* orthorhombic Mn<sub>2</sub>Fe<sub>2</sub>InGa<sub>3</sub> in Fmmm, no. 69: r2SCAN (remark: not the ground state; doubtful) polycrystalline transverse sound velocity 2.712 km s⁻¹, Θ<sub>D</sub> (elastic) 367.7 K
* ZrS2Br2 in C2/m, +2% biaxial strain in the (001) plane: HSE06+D3 maximum first-shell S–neighbour separation r<sub>max</sub> 2.038 Å, strain along the (001) plane normal -0.871 %
* monoclinic Mg<sub>2</sub>CdHgSe<sub>4</sub> in Pm, no. 6, +1.5% (100) biaxial strain: r2SCAN softest optical mode frequency at q = 0 (negative if unstable) 21.41 cm^-1
* tetragonal MgSn<sub>8</sub> in I4/mmm, no. 139, in the MgIn<sub>8</sub> lattice: HSE12s (remark: doubtful) density of states within about 0.2 eV of the Fermi energy 0.501 states/eV per atom
* cubic ZrRu<sub>2</sub>Sn in Fm-3m, no. 225, +0.5% (001) biaxial strain: r2SCAN cell volume per atom 16.8 Å³ per atom
* orthorhombic K<sub>2</sub>Pd<sub>3</sub>Se<sub>4</sub> in Fmmm, no. 69: HSE06 cell volume per atom 26.6 Å³ per atom
* hexagonal Sn<sub>2</sub>CGe in P6<sub>3</sub>mc, no. 186, -2.4% (10-10) biaxial strain: r2SCAN softest optical mode frequency at q = 0 (negative if unstable) 36.07 cm^-1
* HgTl2SnI4 in C2/m: MACE-MPA-0 (machine-learned potential) cell volume per atom 42.8 Å³ per atom